First-principles data

With r²SCAN-D4//ωB97X-D3(BJ), we obtain for the gas-phase protolysis Nb((CH3)3CN)(N(CH3)2)3 + H2O2 → Nb((CH3)3CN)(N(CH3)2)2(OOH) + HN(CH3)2 (remark: the same calculation in ωB97M-V missed its lab check on activation energies; part of the path wasn't followed, so the barrier may be higher) an enthalpy barrier at 298 K with respect to the free reactants on the singlet potential energy surface of -48.4 kJ mol⁻¹.
Calculations on the exchange reaction MoOCl4(g) + GeH4(g) → MoH(O)Cl3(g) + GeH3Cl(g) with ωB97M-V//ωB97X-D3(BJ) (remark: not checked against measurements) yield an enthalpy barrier at 298 K with respect to the free reactants on the singlet potential energy surface of 85.1 kJ mol⁻¹.
Calculations on the metathesis reaction RhCl3(g) + SiH3N(CH3)2(g) → Rh(N(CH3)2)Cl2(g) + SiH3Cl(g) with ωB97M-V//ωB97X-D3(BJ) (remark: not checked against measurements; a ground state's spin is unsure) yield a transition-state enthalpy relative to the separated reactants at 298 K for the triplet pathway of -61.8 kJ mol⁻¹.
With PW6B95-D3(BJ)//ωB97X-D3(BJ), we obtain for the reaction Si(CH3)2(N(CH3)2)(OH)(g) + H2O(g) → Si(CH3)(N(CH3)2)(OH)2(g) + CH4(g) (remark: the same calculation in ωB97M-V missed its lab check on activation energies) an enthalpy barrier at 298 K with respect to the free reactants on the singlet potential energy surface of 169.1 kJ mol⁻¹.
With PW6B95-D3(BJ)//ωB97X-D3(BJ), we obtain for the gas-phase reaction Hf(CH3O)3Cp + SiH(OSiH3)3 → HfH(CH3O)3 + Si(OSiH3)3(cyclo[CHCHCHCHCH]) (second reactant: a molecular model of a hydride; surface modeled: silica) (remark: not checked against measurements; the saddle lies below the separated products; another of the model's groups binds in the highest saddle, which may lie too low) an enthalpy barrier at 298 K with respect to the free reactants on the singlet potential energy surface of 91.1 kJ mol⁻¹.
With PBE0-D3(BJ)//ωB97X-D3(BJ), we obtain for the gas-phase reaction Mo(N(CH3)2)4 + Si(NH2)4 → Mo(NHSi(NH2)3)(N(CH3)2)3 + HN(CH3)2 (second reactant: a molecular model of an amino group; surface modeled: silicon nitride) (remark: not checked against measurements; another of the model's groups binds in the highest saddle, which may lie too low) an enthalpy barrier at 298 K with respect to the free reactants on the singlet potential energy surface of 34.2 kJ mol⁻¹.
With PBE0-D3(BJ)//ωB97X-D3(BJ), we obtain for the gas-phase ligand exchange BHBr2 + SiH4 → BH2Br + SiH3Br (remark: not checked against measurements) an enthalpy barrier at 298 K with respect to the free reactants on the singlet potential energy surface of 53.1 kJ mol⁻¹.
Calculations on the gas-phase proton-transfer reaction GeH(NH2)3 + NH3 → Ge(NH2)4 + H2 with r²SCAN-D4//ωB97X-D3(BJ) (remark: the same calculation in ωB97M-V missed its lab check on activation energies) yield an enthalpy barrier at 298 K with respect to the free reactants on the singlet potential energy surface of 139.0 kJ mol⁻¹.
Calculations on the exchange reaction WH(O)F3(g) + SiH4(g) → WH2(O)F2(g) + SiH3F(g) with PBE0-D3(BJ)//ωB97X-D3(BJ) (ωB97X-V for some structures) (remark: not checked against measurements; part of the path wasn't followed, so the barrier may be higher) yield an enthalpy barrier at 298 K with respect to the free reactants on the singlet potential energy surface of 67.3 kJ mol⁻¹.
Calculations on the gas-phase protolysis SiCl3CH3 + HCl → SiCl4 + CH4 with r²SCAN-D4//ωB97X-D3(BJ) (remark: the same calculation in ωB97M-V missed its lab check on activation energies) yield an enthalpy barrier at 298 K with respect to the free reactants on the singlet potential energy surface of 193.2 kJ mol⁻¹.
Calculations on the gas-phase protolysis Ni(CH2CHCH2)Cp + CH3C(O)OH → Ni(CH2CHCH2)(CH3C(O)O) + CpH with PW6B95-D3(BJ)//ωB97X-D3(BJ) (remark: the same calculation in ωB97M-V missed its lab check on activation energies; part of the path wasn't followed, so the barrier may be higher) yield an enthalpy barrier at 298 K with respect to the free reactants on the singlet potential energy surface of 66.8 kJ mol⁻¹.
Calculations on the gas-phase abstraction Ti(N(CH3)2)2Cl2 + H → Ti(N(CH3)2)2Cl + HCl with PW6B95-D3(BJ)//ωB97X-D3(BJ) (remark: the same calculation in ωB97M-V missed its lab check on activation energies; a lower saddle may exist) yield a Δ‡H at 298 K (doublet PES, referenced to separated reactants) of 41.0 kJ mol⁻¹.
With CCSD(T)//ωB97X-D3(BJ), we obtain for the exchange reaction RuOF4(g) + SiH2Cl2(g) → RuH(O)F3(g) + SiHCl2F(g) (remark: not checked against measurements; its basis overbinds saddles with such heavy atoms, so the barrier is probably too low) an enthalpy barrier at 298 K with respect to the free reactants on the singlet potential energy surface of 42.0 kJ mol⁻¹.
Calculations on the gas-phase reaction of AlH(CH3)2 with (CH3)3CNH2 to form Al((CH3)3CNH)(CH3)2 by proton transfer and H2 elimination with ωB97M-V//ωB97X-D3(BJ) (remark: this method missed its lab check on activation energies) yield an enthalpy barrier at 298 K with respect to the free reactants on the singlet potential energy surface of 1.0 kJ mol⁻¹.
With PW6B95-D3(BJ)//ωB97X-D3(BJ), we obtain for the gas-phase proton-transfer reaction Hf(CH3O)2Cl2 + CH3OH → Hf(CH3O)3Cl + HCl (remark: the same calculation in ωB97M-V missed its lab check on activation energies; the saddle lies below the separated products) an enthalpy barrier at 298 K with respect to the free reactants on the singlet potential energy surface of 12.2 kJ mol⁻¹.
Calculations on the gas-phase proton-transfer reaction Ti(OH)3I + H2O → Ti(OH)4 + HI with CCSD(T)//ωB97X-D3(BJ) (remark: the same calculation in ωB97M-V missed its lab check on activation energies; the saddle lies below the separated products; its basis overbinds saddles with such heavy atoms, so the barrier is probably too low) yield an enthalpy barrier at 298 K with respect to the free reactants on the singlet potential energy surface of 16.0 kJ mol⁻¹.
Calculations on the gas-phase silylation MoCl4 + Si2Cl6 → Mo(SiCl3)Cl3 + SiCl4 with ωB97M-V//ωB97X-D3(BJ) (remark: not checked against measurements) yield a transition-state enthalpy relative to the separated reactants at 298 K for the triplet pathway of 174.5 kJ mol⁻¹.
With r²SCAN-D4//ωB97X-D3(BJ), we obtain for the gas-phase reaction of RhCl(CO)2 with CH3C(O)OH to form Rh(CH3C(O)O)(CO)2 by proton transfer and HCl elimination (remark: the same calculation in ωB97M-V missed its lab check on activation energies) an enthalpy barrier at 298 K with respect to the free reactants on the singlet potential energy surface of -34.8 kJ mol⁻¹.
With CCSD(T)//ωB97X-D3(BJ), we obtain for the gas-phase protolysis Sn(CH3)4 + PH3 → Sn(CH3)3(PH2) + CH4 (remark: the same calculation in ωB97M-V missed its lab check on activation energies; its basis overbinds saddles with such heavy atoms, so the barrier is probably too low) an enthalpy barrier at 298 K with respect to the free reactants on the singlet potential energy surface of 231.9 kJ mol⁻¹.
Calculations on the gas-phase insertion Si(CH3)3(N(CH3)2) + GeH2 → CH3GeH2Si(CH3)2N(CH3)CH3 with r²SCAN-D4//ωB97X-D3(BJ) (remark: the same calculation in ωB97M-V missed its lab check on activation energies) yield an enthalpy barrier at 298 K with respect to the free reactants on the singlet potential energy surface of 24.4 kJ mol⁻¹.
Calculations on the gas-phase abstraction Mo(PhMe)2 + CH3 → Mo(cyclo[C(CH2)CHCHCHCHCH])(PhMe) + CH4 with r²SCAN-D4//ωB97X-D3(BJ) (remark: the same calculation in ωB97M-V missed its lab check on activation energies) yield a Δ‡H at 298 K (doublet PES, referenced to separated reactants) of 33.9 kJ mol⁻¹.
With r²SCAN-D4//ωB97X-D3(BJ), we obtain for the gas-phase abstraction MoHCp(CO)3 + Cl → MoCp(CO)3 + HCl (remark: the same calculation in ωB97M-V missed its lab check on activation energies) a Δ‡H at 298 K (doublet PES, referenced to separated reactants) of -108.5 kJ mol⁻¹.
Calculations on the exchange reaction TaH2I3(g) + SiH4(g) → TaH3I2(g) + SiH3I(g) with PW6B95-D3(BJ)//ωB97X-D3(BJ) (remark: not checked against measurements; the saddle lies below the separated products) yield an enthalpy barrier at 298 K with respect to the free reactants on the singlet potential energy surface of 67.9 kJ mol⁻¹.
Calculations on the gas-phase ligand exchange Co(CH2CHCH2)(CO)3 + AlH(CH3)2 → CoH(CO)3 + Al(CH2CHCH2)(CH3)2 with ωB97M-V//ωB97X-D3(BJ) (ωB97X-V for some structures) (remark: not checked against measurements; the saddle lies below the separated products) yield an enthalpy barrier at 298 K with respect to the free reactants on the singlet potential energy surface of 45.5 kJ mol⁻¹.
Calculations on the gas-phase oxygen atom transfer reaction PtCl2(CO)2 + N2O → PtOCl2(CO)2 + N2 with ωB97M-V//ωB97X-D3(BJ) (remark: this method missed its lab check on activation energies; a lower saddle may exist; strong spin-orbit coupling is left out; a far lower saddle may exist) yield a transition-state enthalpy relative to the separated reactants at 298 K for the triplet pathway of 313.6 kJ mol⁻¹.
Calculations on the gas-phase protolysis In(CH3O)(CH3)2 + CH3OH → In(CH3O)2(CH3) + CH4 with ωB97M-V//ωB97X-D3(BJ) (remark: this method missed its lab check on activation energies) yield an enthalpy barrier at 298 K with respect to the free reactants on the singlet potential energy surface of 52.1 kJ mol⁻¹.
Calculations on the homogeneous gas reaction in which RuH2(PF3)3 oxidatively adds Si2H6 to afford RuH2(SiH3)2(PF3)3 with r²SCAN-D4//ωB97X-D3(BJ) (remark: the same calculation in ωB97M-V missed its lab check on activation energies) yield an enthalpy barrier at 298 K with respect to the free reactants on the singlet potential energy surface of -21.1 kJ mol⁻¹.
Calculations on the exchange reaction RuH(O)F3(g) + SiH4(g) → RuH2(O)F2(g) + SiH3F(g) with r²SCAN-D4//ωB97X-D3(BJ) (remark: not checked against measurements; a species has a lower, rearranged form) yield an enthalpy barrier at 298 K with respect to the free reactants on the singlet potential energy surface of 45.6 kJ mol⁻¹.
Calculations on gas-phase MoO2I2 + (CH3)2NNH2 ⟶ MoO2(CH3N(CH3)NH)I + HI with PBE0-D3(BJ)//ωB97X-D3(BJ) (remark: the same calculation in ωB97M-V missed its lab check on activation energies; the saddle lies below the separated products) yield an enthalpy barrier at 298 K with respect to the free reactants on the singlet potential energy surface of -4.2 kJ mol⁻¹.
With r²SCAN-D4//ωB97X-D3(BJ), we obtain for the gas-phase proton-transfer reaction Ti(NH2)2Br2 + NH3 → Ti(NH2)3Br + HBr (remark: the same calculation in ωB97M-V missed its lab check on activation energies; the saddle lies below the separated products) an enthalpy barrier at 298 K with respect to the free reactants on the singlet potential energy surface of 41.8 kJ mol⁻¹.
Calculations on the gas-phase conversion of Al(CH3)3 to Al(SiCl3)(CH3)2 via silylation by Si2Cl6 with release of SiCl3CH3 with ωB97M-V//ωB97X-D3(BJ) (remark: not checked against measurements) yield an enthalpy barrier at 298 K with respect to the free reactants on the singlet potential energy surface of 83.8 kJ mol⁻¹.
Calculations on the gas-phase protolysis Ru(MeCp)2 + CH3OH → Ru(CH3O)(MeCp) + MeCpH (MeCpH: 1-methylcyclopentadiene) with ωB97M-V//ωB97X-D3(BJ) (remark: this method missed its lab check on activation energies; the saddle lies below the separated products) yield an enthalpy barrier at 298 K with respect to the free reactants on the singlet potential energy surface of 199.9 kJ mol⁻¹.